DFT results

LAK on r²SCAN geometries predicts that an In atom (bonded to 5 O; 3.54 Å from the defect) at an O vacancy (charge 0; the missing O was bonded to 2 In, 1 Ga and 1 Zn; nearest metals Zn at 1.5 Å, In at 1.9 Å, Ga at 2.5 Å, In at 2.6 Å and Zn at 3.1 Å) in amorphous InGaZnO_x (In/Ga/Zn molar ratio 2/1/2) (remark: such values missed their lab check, which had only other elements; a learned potential made the glass) has a quadrupole coupling C_Q of ¹¹⁵In of 252 MHz.
rev-vdW-DF2 predicts that an ordered monolayer of the phosphonic acid C11H23O3P (R-PO(OH)2 → RPO3H* + H*, R = undec-10-enyl, H* on a surface anion) on bare (1̄11) surface of the monoclinic polymorph of HfO₂ (2.29 molecules per nm², 1 per cell) (remark: this kind of calculation missed its lab check; such changes were mostly too negative; protons moved, so the layer isn't quite the equation's product) has a change in work function on coating (the step in the vacuum level, with no band bending) of -1.13 eV.
transition-state theory on HSE06-D3(BJ)//r²SCAN+rVV10 gives tricarbonyl(cycloheptatriene)molybdenum adsorbed on a full inhibitor layer of acetylacetone (enol) (bound by Hacac + OH* → C5H7O2* + H2O; 3.6 per nm²), less one molecule per cell, on amorphous Al2O3 with 7.2 OH per nm² (1.11 nm² cell, gas at 10 Pa) (remark: not checked against measurements; one patch of a glass that a learned potential made; the slab has a lower form; with estimated vibrations) a log10 of the equilibrium fractional coverage by the intact molecule, ignoring reactions (250 °C) of -7.8.
ωB97M-V//r²SCAN+rVV10 predicts that ethanol adsorbed on a-TiO₂ with a surface OH coverage of 4.1 per nm² (1.46 nm² cell) (remark: not checked against measurements; one patch of a glass that a learned potential made) has a molecular adsorption energy (negative if bound) of -1.20 eV.
r²SCAN gives an In atom (bonded to 5 O and 1 H; to 6 O without the defect; 1.97 Å from the defect) at an O vacancy holding one H (charge +1; as H on metal; the missing O was bonded to 2 In and 1 Ga; nearest metals In at 1.9 Å, In at 2.1 Å, Ga at 2.6 Å, Ga at 3.1 Å and Ga at 3.3 Å) in amorphous In-Ga oxide (In:Ga = 2:1) (remark: not checked against measurements; a learned potential made the glass; without the cell's charged background, about 0.2 eV higher per unit of positive charge; with the core hole its sign may differ) an initial-state In 1s binding-energy shift (relative to its element's mean in the defect-free film) of -0.17 eV and an initial-state In 1s binding-energy shift (relative to the same atom without the defect) of 0.46 eV.
HSE06-D3(BJ)//r²SCAN+rVV10 with a CCSD(T) cluster correction gives the etch step (*O)3SiH + HF(g) → (*O)3SiF + H2(g) (HF replacing H) on α-cristobalite SiO₂(101) surface with 4.9 single silanols/nm² (1.63 nm² cell) (remark: r2SCAN+rVV10 missed its lab check on barriers) an activation barrier (from the adsorbed state) of 2.05 eV, a transition-state energy (relative to the separated reactants) of 1.42 eV and a reverse barrier (from the adsorbed products) of 2.91 eV.
RPBE on r²SCAN geometries predicts that palladium on an aluminum site at an antiphase domain boundary lying on (110) in AlRh (Pm3̄m) (with a shift of 1/2[1-11], after sliding sideways from the ideal structure) (remark: not checked against measurements; the reference site may not be converged) has a segregation energy (on the site nearest the fault plane, negative if bound) of 0.176 eV.
r²SCAN+rVV10 on rescaled rev-vdW-DF2 geometries gives Ru in place of one N atom 4.3 Å below the TiN(100) surface (remark: the same calculation in rev-vdW-DF2 missed its lab check on pure metals) a substitution energy (Ru taken from solid Ru, N returned to gaseous NH3 minus 3/2 H2) of 7.73 eV.
HSE06 on r²SCAN geometries predicts that 4H-SiC (space group P6₃mc) in which Te replaces 2.08% of the Si atoms (1.0×10²¹ cm⁻³) (periodic array of neutral dopants, site beside 4 C (hexagonal), at the undoped r2SCAN lattice, site symmetry 3m, no spin-orbit coupling) (remark: not checked against measurements; another form is close in energy, and other methods may prefer it) has a calculated gap between the doped cell's filled and empty bands (at the sampled k-points) of 0.988 eV.
ωB97M-V//ωB97X-D3(BJ) predicts that gaseous Te(SiMe3)2 (name: bis(trimethylsilyl)tellurium) (remark: not checked against measurements; the ion is at best metastable) has an adiabatic electron affinity of -0.41 eV and an anion vertical detachment energy of 1.39 eV.
r²SCAN+rVV10 predicts that the reaction B(CH3)3(g) → B(CH3)2* + CH3* (dissociative adsorption) at the two atoms of one dimer (bare Si and bare Si) on (001)-oriented Si with an otherwise H-saturated 2×1 surface reconstruction (2.36 nm² cell) (remark: so low a frequency is only rough) has a lower bound on the transition state's imaginary frequency of 69 cm-1.
r²SCAN+rVV10 predicts that a free-standing (011) slab of monoclinic (P21/c) Hf₀.₅Zr₀.₅O₂ with 8 cation layers (Hf and Zr in alternate planes, with 3 × (O replaced by 2 F) on each face per 38 Å² cell) (remark: not checked against measurements) has a change from the bulk in the spacing between cation layers 7 and 8 (counted from the face with the higher vacuum level) of 10.3 %.